Simulation summary

In2Ga2Al3N7 (Cm)
functional: r²SCAN
volume: 12.0 Å³/atom

RaPo3 (P4/mbm), Bi-for-Po substitution (6-fold site), 1 in 24
functional: GGA-PBEsol
remark: doubtful
substitution energy: 0.86 eV